With rev-vdW-DF2, we obtain for ScLaPt2Al2 (space group #164) a volume per atom of 20.2 Å³/atom.
With LDA+U, we obtain for Sr2AlTaO6 (space group I4/m) a CBM effective mass of 0.76 m_e.